Computed values

Q: What does PBE give for BaF (Fm3̄m)?
A: The density ρ is 5.46 g/cm³, the decomposition energy ΔEd (compound minus competing phases) is 412 meV per atom, the cohesive energy is 4.03 eV atom⁻¹ and the electronic DOS g(EF) is 0.64 per eV per atom.

Task: estimate the r²SCAN+U result for CsCoVF6 (Imma).
Answer: density ρ 4.15 g/cm³ and decomposition energy ΔEd (compound minus competing phases) -16 meV per atom

Task: estimate the r²SCAN+rVV10 result for NiPdCl6 (R-3).
Answer: density ρ 3.92 g/cm³, decomposition energy ΔEd (compound minus competing phases) 41 meV per atom and cohesive energy 2.88 eV atom⁻¹

Q: What does r²SCAN+U give for LiMnCl₄ (Fdd2)?
A: The density ρ is 2.60 g/cm³ and the decomposition energy ΔEd (compound minus competing phases) is 23 meV per atom.

Task: estimate the r2SCAN result for LiV₂Se₄ (C2/m).
Answer: density ρ 5.05 g/cm³, decomposition energy ΔEd (compound minus competing phases) -3 meV per atom, cohesive energy 4.05 eV atom⁻¹ and electronic DOS g(EF) 0.43 per eV per atom

Q: What does r2SCAN give for HoO (Fm3̄m)?
A: The density ρ is 11.16 g/cm³, the decomposition energy ΔEd (compound minus competing phases) is 262 meV per atom and the electronic DOS g(EF) is 0.37 per eV per atom.

Experiment gives P3N5 (phase not stated) a density of 2.77 g/cm³ (crystal or theoretical maximum density).
Task: estimate the r2SCAN result for alpha-P₃N₅ (C2/c).
Answer: density ρ 2.74 g/cm³, decomposition energy ΔEd (compound minus competing phases) -158 meV per atom and cohesive energy 4.68 eV atom⁻¹

Q: What does r2SCAN give for LaRuIrO₆ (P312)?
A: The density ρ is 7.19 g/cm³, the decomposition energy ΔEd (compound minus competing phases) is 59 meV per atom and the cohesive energy is 5.59 eV atom⁻¹.

Q: What does r²SCAN+rVV10 give for CaBiO₂I (Cmcm)?
A: The density ρ is 6.39 g/cm³, the decomposition energy ΔEd (compound minus competing phases) is -73 meV per atom and the cohesive energy is 4.43 eV atom⁻¹.

Task: estimate the r²SCAN+rVV10 result for Cs₂AgBSe₄ (P1̄).
Answer: density ρ 4.07 g/cm³, decomposition energy ΔEd (compound minus competing phases) 65 meV per atom and cohesive energy 3.43 eV atom⁻¹

Q: What does r2SCAN give for Mn2FeSb2 (Ibam)?
A: The density ρ is 6.65 g/cm³, the decomposition energy ΔEd (compound minus competing phases) is 102 meV per atom, the cohesive energy is 3.33 eV atom⁻¹ and the electronic DOS g(EF) is 0.27 per eV per atom.

Q: What does r²SCAN+rVV10 give for Tl₂Hf₅Se₈Br₆ (P3̄)?
A: The density ρ is 6.75 g/cm³, the decomposition energy ΔEd (compound minus competing phases) is 13 meV per atom and the cohesive energy is 4.72 eV atom⁻¹.

Q: What does r2SCAN give for Ba₃TiO₅ (I4/mcm)?
A: The density ρ is 5.64 g/cm³, the decomposition energy ΔEd (compound minus competing phases) is -7 meV per atom and the cohesive energy is 5.95 eV atom⁻¹.

Q: What does r²SCAN+D4 give for SbI₃Br₂Cl₆ (P1̄)?
A: The density ρ is 3.57 g/cm³ and the decomposition energy ΔEd (compound minus competing phases) is -5 meV per atom.

Q: What does r²SCAN+rVV10 give for Tl₄(CO₃)ICl (Pmm2)?
A: The density ρ is 7.13 g/cm³ and the cohesive energy is 3.93 eV atom⁻¹.

Q: What does r2SCAN give for NaLaO₂ (R3̄m)?
A: The density ρ is 4.00 g/cm³ and the cohesive energy is 5.38 eV atom⁻¹.

Task: estimate the r2SCAN result for RbNa₂ScF₆ (R3c).
Answer: density ρ 3.22 g/cm³, decomposition energy ΔEd (compound minus competing phases) 35 meV per atom and cohesive energy 4.74 eV atom⁻¹

Task: estimate the r²SCAN+D4 result for (PH₄)(PI₂Cl)I (P1).
Answer: density ρ 3.23 g/cm³

Q: What does r2SCAN give for Sr2CaWO6 (I4/m)?
A: The density ρ is 5.94 g/cm³, the decomposition energy ΔEd (compound minus competing phases) is 17 meV per atom and the cohesive energy is 6.11 eV atom⁻¹.

Q: What does r²SCAN+U give for GdAlWO₆ (P312)?
A: The density ρ is 7.12 g/cm³.

Task: estimate the r²SCAN+rVV10 result for Rb₂NaRhBr₆ (P3̄m1).
Answer: density ρ 4.11 g/cm³, decomposition energy ΔEd (compound minus competing phases) 14 meV per atom and cohesive energy 3.14 eV atom⁻¹

Task: estimate the PBE result for LiBaBi (Pnma).
Answer: density ρ 5.98 g/cm³ and cohesive energy 2.87 eV atom⁻¹

Q: What does r2SCAN give for TiFeGe (P6̄2m)?
A: The density ρ is 6.93 g/cm³, the decomposition energy ΔEd (compound minus competing phases) is 17 meV per atom, the cohesive energy is 4.91 eV atom⁻¹ and the electronic DOS g(EF) is 0.51 per eV per atom.

Task: estimate the r²SCAN+rVV10 result for KPS₃ (R3m).
Answer: density ρ 1.98 g/cm³, decomposition energy ΔEd (compound minus competing phases) 61 meV per atom and cohesive energy 3.46 eV atom⁻¹

Task: estimate the PBEsol result for ScFeSi (Pnma).
Answer: density ρ 5.02 g/cm³ and electronic DOS g(EF) 1.09 per eV per atom

Task: estimate the r2SCAN result for CrWN2 (Amm2).
Answer: density ρ 10.77 g/cm³ and cohesive energy 5.88 eV atom⁻¹

Measurements on SiF4 (I-43m) find a density of 2.12 g/cm³ (cubic).
Q: What does PBE+D3 give for SiF₄ (I4̄3m)?
A: The density ρ is 2.05 g/cm³.

Q: What does r²SCAN+rVV10 give for NH₄FeSe₂ (C2/m)?
A: The density ρ is 3.50 g/cm³, the decomposition energy ΔEd (compound minus competing phases) is -91 meV per atom and the cohesive energy is 3.47 eV atom⁻¹.

Task: estimate the r2SCAN result for Ti₅SiAs₂ (I4/mcm).
Answer: density ρ 5.64 g/cm³, decomposition energy ΔEd (compound minus competing phases) -4 meV per atom, cohesive energy 5.17 eV atom⁻¹ and electronic DOS g(EF) 0.81 per eV per atom

In the lab, FeSi (P213) shows a density of 6.09 g/cm³ (cubic).
Q: What does r²SCAN+rVV10 give for B20 FeSi?
A: The density ρ is 6.45 g/cm³, the decomposition energy ΔEd (compound minus competing phases) is -26 meV per atom, the cohesive energy is 5.17 eV atom⁻¹ and the electronic DOS g(EF) is 0.57 per eV per atom.

In the lab, Eu2O3 (C2/m) shows a density of 7.95 g/cm³ (monoclinic, theoretical density) and a cohesive energy of 5.69 eV per atom (monoclinic, atomization enthalpy at 298 K, thermochemical cycle).
Q: What does r2SCAN give for Eu2O3 (C2/m)?
A: The density ρ is 7.99 g/cm³, the decomposition energy ΔEd (compound minus competing phases) is 28 meV per atom and the cohesive energy is 5.69 eV atom⁻¹.

Task: estimate the r2SCAN result for Mg₂MnAs₂ (P3̄m1).
Answer: density ρ 4.06 g/cm³ and cohesive energy 3.04 eV atom⁻¹